{"formula": "WRhPt", "sg": "Imm2", "xc": "HSE06", "remark": "without LO-TO splitting", "highest Γ-point phonon frequency [1/cm]": 220}
{"formula": "MgPdInSn", "sg": "P3m1", "xc": "r2SCAN", "ρ_ab (phonon-limited, 300 K) [μΩ-cm]": 12.61, "phonon resistivity ρ_ph parallel to c at T = 300 K [μΩ-cm]": 18.64, "electron-phonon coupling constant λ": 0.411, "electronic mean free path at T = 300 K [nm]": 10.83}